Simulation summary

missing O atom near the interface of noncrystalline SiO$_2$ with the β-Ga$_2$O$_3$(010) surface, site with 3 Ga nearest neighbours, 0.9 Å into β-Ga$_2$O$_3$ from interface 1
functional: TASK
remark: one site in one model; shallow levels aren't counted
most stable charge state q with Fermi level at the valence-band maximum of β-Ga$_2$O$_3$: 2 e
ground-state charge q at the n-type limit (E$_F$ = CBM) of β-Ga$_2$O$_3$: 0.00 e